{"compound": "bixbyite In2O3", "system": "Li dopant on an In site (Li_In), charge -1, spin 1/2, on the In site with 6 O at a mean 2.19 Å, about C1 symmetry, nucleus: In with 6 O at 2.13 to 2.28 Å, 4.77 Å from the atom with the most spin", "method": "r2SCAN on HSE06 geometries", "remark": "this charge is never the stable one; the isotropic part lacks core polarization", "indium-115 isotropic HFC constant [MHz]": -54.2, "axial component of the ¹¹⁵In hyperfine tensor, (A∥ − a_iso)/2 [MHz]": 2.10}
{"compound": "an isolated pair of neutral N and Kr atoms", "system": "lowest electronic state found", "method": "scalar-relativistic r2SCAN", "energy of the next electron configuration found above the lowest at 0.2 Å separation [eV]": 0.62, "energy of the next electron configuration found above the lowest at 0.25 Å separation [eV]": 0.66, "energy of the next electron configuration found above the lowest at 0.3 Å separation [eV]": 0.01, "energy of the next electron configuration found above the lowest at 0.35 Å separation [eV]": 0.17, "energy of the next electron configuration found above the lowest at 0.4 Å separation [eV]": 0.74, "energy of the next electron configuration found above the lowest at 1.8 Å separation [eV]": 0.80}
{"compound": "reaction CH* → C* + H* on Ni-terminated δ-Ni2Si(100) (axes b < a < c)", "method": "harmonic transition-state theory on rev-vdW-DF2", "remark": "this method missed its lab check on barriers", "log10(kf/s⁻¹) at 200 °C": 2.7, "log10(kf/s⁻¹) at 300 °C": 4.7, "log10(kf/s⁻¹) at 400 °C": 6.0, "log10 kb (s⁻¹ per site, unit coverages) at 300 °C": 9.1}
{"compound": "scission of chemisorbed Mo(CH3NCH2) into adsorbed Mo and adsorbed CH3NCH2 on tetragonal MoSi2(112) terminated by Si", "method": "rev-vdW-DF2", "remark": "this method puts whole depositions too far uphill", "reaction energy E_rxn, non-interacting separate adsorbates [eV]": 0.83}
{"compound": "amorphous-phase Ga2O3", "system": "O atom (bonded to 3 Ga; 2.39 Å from the defect) at interstitial H (charge -1; as H on metal; nearest metals Ga at 1.6 Å, Ga at 1.9 Å, Ga at 2.8 Å, Ga at 2.9 Å and Ga at 2.9 Å)", "method": "LAK on r2SCAN geometries", "remark": "such values missed their lab check; a learned potential made the glass; usually not the lowest form at this charge", "¹⁷O quadrupolar coupling constant C_Q [MHz]": 5.45}
{"compound": "elementary step CH3CH2CH2C* + * → CH3CH2CHC* + H* on Rh(111)", "method": "harmonic transition-state theory on RPBE//rev-vdW-DF2", "log10(kf/s⁻¹) at 200 °C": 5.3, "log10(kf/s⁻¹) at 300 °C": 6.7, "log10(kf/s⁻¹) at 400 °C": 7.6, "log10 kb (s⁻¹ per site, unit coverages) at 300 °C": 7.5}
{"compound": "gaseous OsOF4⁺", "system": "doublet, cation of: tetrafluorooxoosmium", "method": "ωB97X-D3(BJ)", "Hirshfeld atomic charge of Os [e]": 1.17, "Hirshfeld atomic charge of O [e]": 0.04, "net charge on each F atom from Hirshfeld population analysis [e]": -0.05, "Hirshfeld spin population ρ_spin(Os)": 0.70, "Hirshfeld spin population ρ_spin(O)": -0.06, "spin population (Hirshfeld) of each fluorine atom": 0.09}
{"compound": "single Re atom on freestanding pristine monolayer 1H-MoSe2", "method": "RPBE on r2SCAN+rVV10 geometries", "remark": "the same calculation in r2SCAN+rVV10 missed its lab check; a second code binds it more weakly", "binding energy at the most stable site, relative to the free atom (positive = bound) [eV]": 1.41, "ETS (through-sheet penetration, free atom = 0) [eV]": -0.51}
{"compound": "carbon-doped Hf0.5Zr0.5O2 in the polar Pca2_1 phase, C on 6.25% of cation sites", "system": "unstressed, disorder represented by a single Hf15Zr15C2O64 quasirandom cell", "method": "r2SCAN+rVV10", "cell volume divided by the number of cation sites [Å³]": 33.52, "mean displacement of the anions along the polar axis from the cubic fluorite positions [angstrom]": 0.263}
{"compound": "H2SO4-assisted hydrolysis of the Si–N bond in the silicon nitride cluster model Si(OH)3-N(SiH3)2 in aqueous solution", "system": "explicit solvation by 3 extra waters, 1 molar etchant in preassociated form, associative channel, distinct from the lowest channel identified", "method": "ωB97M-V/SMD//B3LYP-D4", "remark": "this method missed its lab check; ωB97M-V's Si-N barriers are far below those from measured etch rates", "largest free energy barrier at 25 °C measured from the reactants or any preceding minimum [kJ/mol]": 48.3}
{"compound": "4H-SiC", "space_group": "P63mc", "system": "O on C's site next to a vacancy of Si, on the hexagonal site of C and the quasi-cubic site of Si, net spin 2 μB at charge 0 and 1 μB at charge -1", "method": "DD-r2SCAN + one-dimensional multiphonon theory with HSE06 coupling", "remark": "from an extrapolated curve; other routes probably dominate; such values missed their lab check badly, and real capture can be far faster", "σn (direct multiphonon, 300 K, q = 0) [cm²]": 4.1e-21}
{"compound": "wz-AlN with Zr and compensating vacancies on 6.25% and 2.08% of the cation lattice sites, respectively", "system": "(0001) film, 0% epitaxial strain, one Al44Zr3N48 SQS supercell", "method": "r2SCAN+rVV10", "remark": "not checked against measurements", "clamped static relative permittivity perpendicular to the c axis": 8.35, "static dielectric constant parallel to c at constant strain, ε∥^S": 11.67}
{"compound": "bare TiN(100)", "system": "HfCl4 adsorbed on a full inhibitor layer of aniline (bound by aniline → C6H6N* + ½ H2; 4.5 per nm²), 1.78 nm² cell", "method": "transition-state theory on optB88-vdW//r2SCAN+rVV10", "remark": "not checked against measurements; with estimated vibrations", "common logarithm of k_des in s⁻¹ for the molecularly adsorbed species leaving intact at 150 °C": 12.7}
{"compound": "Si0.5Ge0.5(100)-(2×1), with one H on each dimer atom", "system": "reaction Ru(tmm)(CO)3 → Ru(tmm)(CO)2* + CO (Ru(tmm)(CO)3 = tricarbonyl(trimethylenemethane)ruthenium), 1.22 nm² cell", "method": "HSE06-D3(BJ)//r2SCAN+rVV10", "remark": "not checked against measurements; one random arrangement of the alloy", "E(adsorbed products) − E(separated reactants) [eV]": 0.13, "reaction energy including product desorption, relative to the separated reactants [eV]": 0.32, "ΔE_des (gaseous product) [eV]": 0.19}
{"compound": "gas-phase reaction SiH3(NSi2H6) + HF → SiH3F + disilazane", "system": "NSi2H6: disilylamido", "method": "ωB97M-V//PBE0-D3(BJ)", "remark": "not checked against measurements; the barrier from the reactants' complex may be much higher", "one-step activation enthalpy at 298 K relative to the separated reactants [kJ/mol]": 55.9, "Gibbs free energy of activation at 298 K and 1 bar (one step, relative to separated reactants) [kJ/mol]": 98, "Gibbs free energy of activation at 500 K and 1 bar (one step, relative to separated reactants) [kJ/mol]": 127, "Gibbs free energy of activation at 700 K and 1 bar (one step, relative to separated reactants) [kJ/mol]": 156}
{"compound": "gaseous FeH", "system": "name: iron monohydride", "method": "ωB97M-V//ωB97X-D3(BJ)", "remark": "not checked against measurements", "vertical ionization potential [eV]": 7.61, "adiabatic IP [eV]": 7.62, "EA (vertical) [eV]": 0.63, "EA_ad [eV]": 0.69, "vertical detachment energy of the anion [eV]": 0.76}